Crystal & Functional & log10 of the forward rate coefficient in s⁻¹ at 200 °C & log10 of the forward rate coefficient in s⁻¹ at 300 °C & log10 of the forward rate coefficient in s⁻¹ at 400 °C & log10 of the backward rate constant in site⁻¹ s⁻¹ at 300 °C and unit coverages \\
\hline
loss of one I atom from adsorbed MoOI2 to the surface, forming MoOI* and I*, on Si-terminated Mo3Si(110) & harmonic transition-state theory on RPBE//rev-vdW-DF2 & 10.5 & 10.8 & 11.1 & 11.4 \\